Calculated properties

compound; system; functional; remark; energy of the heaped or upright form less the flat-lying form [eV]
6-atom Au cluster on CH₃-terminated Si(111), with one CH₃ per top-layer Si atom; before reaction with the surface; HSE06+D3(BJ)//r²SCAN+rVV10; the same calculation in r2SCAN+rVV10 missed its lab check; 0.26
a 4-atom Rh cluster on fluorinated α-Al2O3(0001), with 15.3 bridging F per nm²; unreacted with the surface; rev-vdW-DF2; the same calculation in r2SCAN+rVV10 missed its lab check; 0.02
Rh5 cluster on Ta(110); before reaction with the surface; r²SCAN+rVV10; this method missed its lab check; 3.53
Pt4 cluster on Ag(111); before reaction with the surface; DFT-PBEsol; "the same calculation in r2SCAN+rVV10 missed its lab check; rests on an intact structure that is metastable against reacting with the surface"; 0.87